DFT results

magnesium and tantalum co-doped AlN, hexagonal BN-like polymorph with planarity enforced, 16.7% and 8.33% of cation sites respectively, epitaxially strained to the (0001) plane of the wurtzite phase at +1% biaxial strain, single Al36Mg8Ta4N48 SQS / r²SCAN+rVV10 / mean Bader charge of Al: 2.52 e / mean Bader charge of Mg: 1.70 e / mean Bader charge of Ta: 2.53 e / mean Bader charge of N: -2.39 e